Computed values

SrCaO2 (P-3m1), 3 + 3 superlattice
functional: rigid-ion Morse (force field)
compression modulus: 95 GPa

Ba2LiCuAs2 (Amm2), 2 + 2 superlattice
functional: PBEsol
E_f: -0.73 eV per atom